Calculated properties

Crystal, Symmetry, System, Method, Remark, Result
Pb2SnS2Se, I4/mmm, -, DFT (r2SCAN), -, cell length a 4.234 Å; c-axis lattice parameter 17.97 Å; theoretical density 6.972 g/cm3; nearest-neighbor distance averaged over all atoms 2.966 Å
Ba3Al2MoO9, P-3m1, under 2 GPa pressure, B3LYP+SOC, without LO-TO splitting, highest phonon wavenumber at q = 0 (without LO–TO splitting) 750 1/cm
Y2Sc2AlN5, R3m, under uniaxial strain of -1% in the [1-100] direction, evGW0@r2SCAN, -, calculated Eg^dir 1.760 eV
ScBr2I, P63/mmc, -, PET-OMat-S (machine-learned potential), without LO-TO splitting, highest phonon wavenumber at q = 0 (without LO–TO splitting) 295 1/cm
Ba4SiGe3O12, P1, -, hybrid DFT (HSE06), -, transverse sound velocity vt of the polycrystalline aggregate 2.385 km s⁻¹; Debye temperature from elastic wave velocities 307.9 K
YSc4AlN6, P-3m1, -, DFT-LDA, -, ΔHf -2.08 eV atom⁻¹
HgMnSeTe, P3m1, -, HISS, not the ground state, magnetization M 1.25 μB per atom
MgMoCu2, P4/mmm, -, DFT (r2SCAN), -, ΔHf 0.15 eV atom⁻¹
Hf3ZrS8, P-3m1, -, DD-PBE0, -, calculated bandgap energy 1.72 eV
L21 TaCo2Al, -, under biaxial strain of -0.75% in the (001) plane, hybrid DFT (HSE06), -, calculated bandgap energy 0.00 eV
In2Al5As6Sb, R3m, -, GW (G₀W₀@HSE06), doubtful, calculated bandgap energy 0.76 eV
VRuAgAu, Pmmm, -, DFT (PBEsol), -, ΔHf 0.19 eV atom⁻¹